Calculated properties

| Crystal | Symmetry | Theory | Remark | Alloy formation enthalpy from the F-43m parent compounds KVCl6 and KVBr6 [meV atom⁻¹] |
|---|---|---|---|---|
| KVBrCl5 | Imm2 | LDA | doubtful: the cell and its end members may not have kept one structure | -7.128 |